Calculated properties

- orthorhombic Se6TlU2 (100) surface [Immm, no. 71], 7.8 Å film: SevenNet-0 (machine-learned potential) γ_surf 0.59 J/m²